Q: What does PBEsol on HSE06 geometries give for the point defect Hf_C in diamond (carbon) (charge +1, spin 1/2, about Cs symmetry, nucleus: C with 3 C at 1.46 to 1.53 Å and 1 Hf at 1.89 Å, with the most spin, mean of 2 alike)?
A: The isotropic ¹³C hyperfine coupling constant is 15.9 MHz, the anisotropic ¹³C HFC A_aniso (A∥ = A_iso + 2A_aniso) is 24.4 MHz and the spin density integrated over the atom's Voronoi cell is 0.193 electrons.

Task: estimate the PBEsol on HSE06 geometries result for the C_i–S_C pair in 4H-carborundum [P63mc] (4H polytype, charge +1, spin 1/2, on the hexagonal site of C, about C1 symmetry, nucleus: C with 4 Si at 1.86 to 1.89 Å, 2.91 Å from the atom with the most spin).
Answer: isotropic ¹³C hyperfine coupling constant 21.9 MHz, anisotropic ¹³C HFC A_aniso (A∥ = A_iso + 2A_aniso) 2.71 MHz and spin density integrated over the atom's Voronoi cell 0.027 electrons